| Compound | System | Method | Remark | Result |
|---|---|---|---|---|
| RuCl2(CO)3 adsorbed on Ru(0001) precovered with 7.9 NH per nm² | 1.02 nm² cell | RPBE//rev-vdW-DF2 | the same calculation in rev-vdW-DF2 missed its lab check on clean surfaces; the layer rearranges into a higher form than its reference, and a lower one may exist | energy of adsorption (negative = exothermic) -0.45 eV |
| SiH₃Cl adsorbed on the silicon-terminated (112) face of tetragonal MoSi₂ already covered with 6.5 bromine atoms per square nanometer | 1.24 nm² cell | RPBE//rev-vdW-DF2 | the same calculation in rev-vdW-DF2 missed its lab check on clean surfaces; the surface itself rearranges; the layer has a lower arrangement that the search missed | energy of adsorption (negative = exothermic) 0.30 eV; adsorption energy penalty vs. the clean surface (positive = weaker binding) 0.16 eV |
| MoF₆ adsorbed on the Mo(321) surface precovered with 5.4 × 10^14 Si atoms/cm² | 1.11 nm² cell | r2SCAN+rVV10//rev-vdW-DF2 | the same calculation in rev-vdW-DF2 missed its lab check on clean surfaces | energy of adsorption (negative = exothermic) -2.67 eV |
| Ir(CH₂CHCH₂)(CO)₃ adsorbed on CO-precovered Ir(111) with 5.6 CO per nm² | 1.61 nm² cell | optB88-vdW//rev-vdW-DF2 | the same calculation in rev-vdW-DF2 missed its lab check on clean surfaces; a bond is so stretched that an adsorbate may be little more than its pieces; a ligand is bound by another atom than usual; an adsorbed state may be short-lived | energy of adsorption (negative = exothermic) -3.17 eV |
| BH3 adsorbed on Rh(211) precovered with 1.7 acac per nm² | 1.78 nm² cell, acac: acetylacetonate | RPBE//rev-vdW-DF2 | the same calculation in rev-vdW-DF2 missed its lab check on clean surfaces | energy of adsorption (negative = exothermic) -2.07 eV |
| AlMe2(OiPr) adsorbed on α-cristobalite SiO2(101) with 4.9 F per nm² | coverage 0.61 per nm², intact | HSE06-D3//r2SCAN+rVV10 | not checked against measurements; counts from the monomer, though the vapour can be largely dimers | adsorption energy, defined as E(adsorbate/surface) − E(surface) − E(free adsorbate) -1.30 eV |
| CuI on Al-terminated θ-CuAl₂(001) with 6.8 preadsorbed CH₃ per nm² | 1.46 nm² cell | optB88-vdW//rev-vdW-DF2 | the same calculation in rev-vdW-DF2 missed its lab check on clean surfaces; the surface itself rearranges; the layer rearranges into a higher form than its reference, and a lower one may exist | energy of adsorption (negative = exothermic) -2.86 eV; adsorption energy penalty vs. the clean surface (positive = weaker binding) 0.32 eV |
| AlCl₃ on Al/Ni-terminated NiAl(110) in the presence of preadsorbed CO (8.5 × 10¹⁴ cm⁻²) | 0.94 nm² cell | RPBE//rev-vdW-DF2 | the same calculation in rev-vdW-DF2 missed its lab check on clean surfaces | energy of adsorption (negative = exothermic) 1.17 eV |